Simulation summary

DD-PBE0 on HSE06 geometries run on diamond cubic silicon (Fd-3m, no. 227), aluminum interstitial (Al_i), charge +2, spin 1/2, about Td symmetry, nucleus: Si with 4 Si at 2.36 to 2.43 Å and 1 Al at 2.77 Å, 2.77 Å from the atom with the most spin, mean of 6 alike finished: spin-up minus spin-down electron count in the atom's Voronoi cell = 0.018 electrons
hybrid DFT (HSE06) run on 4H-silicon carbide, oxygen atom occupying a carbon lattice site neighboring a boron atom occupying a silicon lattice site (O_C–B_Si), 4H polytype, charge 0, spin 1/2, on the hexagonal site of C and the quasi-cubic site of Si, about Cs symmetry, nucleus: Si with 1 O at 1.85 Å and 3 C at 1.85 to 1.86 Å, 3.6 Å from the atom with the most spin, mean of 2 alike finished: spin-up minus spin-down electron count in the atom's Voronoi cell = 0.035 electrons, s-projected spin magnetization within the atom's PAW sphere = 0.002 electrons, p-projected spin magnetization within the atom's PAW sphere = 0.011 electrons, d-orbital spin population in the atom's PAW sphere = 0.002 electrons